VMnGa (No. 107) by r2SCAN → lattice constant a 2.967 Å, lattice constant c 8.519 Å
BaSnS3(001) (No. 62), d_slab = 7.3 Å by HSE06 → calculated smallest direct gap 2.087 eV